DFT results

Cs₂InAs (Amm2, no. 38) / PBEsol+D3(BJ) / ΔE_f -0.34 eV/atom
CuBC4N4 (P-43m), -2.4% biaxial strain in the (111) plane / r²SCAN (remark: without LO-TO splitting) / ω_max(Γ) 2322 cm-1
Nb₂AsP (Pc, no. 7), applied [100]–[010] shear of +1.8% / B3LYP / strain energy 1.517 meV/atom / shearing stress 1.567 GPa
MgCuP (P4/nmm) / HSE06 (remark: doubtful: it includes the strain energy of another functional's geometry) / energy relative to the F-43m phase -21.07 meV/atom
BaLaCuO₄ (I4mm, no. 107), (001)-plane biaxial strain: +1% / PBEsol (remark: without LO-TO splitting) / ω_max(Γ) 539 cm-1
CuGa₃Sb₂Te₂ (P-4m2, no. 115) / PET-OMAD-S (machine-learned potential) / ΔE_f -0.17 eV/atom
Zn₂STe (P-4m2, no. 115), ε_[001] = +1.6%, uniaxial / PBEsol / theoretical direct band gap 0.830 eV
Ca₂SbBr (R-3m, no. 166) / LDA / theoretical band-gap energy 0.80 eV
Fr4BiAsP4 (Fmm2) / PET-MAD-S 1.6 (machine-learned potential) (remark: doubtful: the cell and its end members may not have kept one structure) / ΔH_mix relative to Fr₂AsP₂ (Fmmm) and Fr₂BiP₂ (Fmmm) -2.542 meV/atom
Ca₃La₂ (R-3m, no. 166), under 6 GPa / r²SCAN / (V − V_0)/V_0 -19.45 %
In₂GaAlP₃Bi (Cm, no. 8) / r²SCAN / ΔE_f -0.29 eV/atom
In₄BAs₅ (R3m, no. 160), same cell size and shape as In₄BSb₅ / HSEsol+SOC / theoretical band-gap energy 0.19 eV